DFT results

## Ca3IrO6 (space group No. 148), (01-12) slab, CaO2 termination above Ca
DFT-r2SCAN results
vertical relaxation of surface oxygen (negative towards the centre of the slab): -0.01 Å
vertical relaxation of surface calcium (negative towards the centre of the slab): -0.42 Å

## Zn2Sc2O5 (space group No. 160), (11-20) slab, Zn2Sc2O5 termination above Zn2Sc2O5, from the bulk band edges
DFT-HSE06 results
CBM depth below vacuum: 1.9 eV

## La2Ta3O8S2 (space group No. 58), F-for-O substitution, site 8h at 0.21 0.72 0.25
r2SCAN with HSE06 band edges results
remark: further charges may be stable
no-phonon line energy for hole trapping by the defect in charge state 0: 1.05 eV
Franck–Condon relaxation energy on hole trapping by the 0 charge state: 0.53 eV
average phonon energy ⟨ħω⟩ for hole trapping at a defect of charge 0: 86 meV
lower-bound Huang-Rhys factor for capture of a hole by the defect with charge 0: 6.2
classical activation barrier to radiationless hole capture at a centre of charge 0: 0.12 eV

## Sc3CoIn2 (space group No. 123), (1 0 1) slab, Sc termination above In
DFT-r2SCAN results
surface formation energy: 1.5 J/m^2

## AgTaS3 (space group No. 63), Ti-for-Ta substitution
DFT-HSE06 results
acceptor level (0/-) above E_v: 0.02 eV
acceptor level (0/-) below E_c: 0.36 eV

## Mo2Ir3B5 (space group No. 44), (0 1 0) slab, a half layer of IrB termination above Ir
DFT-r2SCAN results
mean of the two principal surface stresses (tension positive): 1.4 N/m

## alpha-Al2O3 (space group No. 167), Hf-for-Al substitution next to an O monovacancy
DFT-HSE06 results
association energy (E_F at the VBM, energy cost of separating the pair): -1.10 eV
association energy (E_F at midgap, energy cost of separating the pair): 0.53 eV
association energy (neutral pair from neutral constituents, energy cost of separating the pair): 1.85 eV

## CaRu2Al10 (space group No. 63), (1 1 1) slab, CaAl termination above Al
DFT-r2SCAN results
work function Φ: 3.7 eV